First-principles data

1. Mg2LaAg (F-43m), neutral Ag vacancy, 64-atom cell, from the pure elements: r2SCAN+SOC (remark: doubtful: it includes the strain energy of another functional's geometry) E_f 1.42 eV
2. In2CrTeO8 (#65), (010)-oriented surface, slab thickness = 10.3 Å: MACE-MPA-0 (machine-learned potential) E_surf 0.48 J/m²
3. NbWMo14 (#123), neutral antisite Nb on the Mo sublattice (NbMo) (site 2 of 5), 32 atoms per supercell: r2SCAN average outward relaxation of the first-neighbor shell around the defect 0.020 Å, maximum host-atom displacement 0.020 Å
4. Mg4NiO5 (#12), (100)-oriented surface, slab thickness = 4.3 Å: HSE06 calculated bandgap 0.00 eV
5. Cu2HgSnSeS3 (Cm): PBEsol mean atomic volume 21.7 Å^3/atom
6. Hf5Ga (Cmmm): PBEsol (remark: without LO-TO splitting) maximum zone-center phonon frequency (no LO-TO splitting) 155 cm-1
7. WC-type molybdenum monocarbide, Al substituting for Mo (AlMo), substitution level 1/18: r2SCAN ΔE_sub 2.84 eV
8. Ag4Al7 (#12), (100)-oriented surface, slab thickness = 9.1 Å: PBEsol vacuum work function 3.97 eV